First-principles data

| Formula | Symmetry | System | Method | Result |
|---|---|---|---|---|
| rock salt tantalum carbide | Fm-3m, #225 | Ga_Ta, 1 in 27 | MACE-MPA-0 (machine-learned potential) | substitution energy 3.81 eV |
| BaZrO3 (barium zirconate) | R-3c, #167 | (10-10) face, 5.1 Å film | HSE06 hybrid DFT | mean nearest-neighbor separation 2.112 angstrom; geometric slab thickness excluding atomic radii 5.141 angstrom; shortest interatomic distance d_min 1.895 angstrom |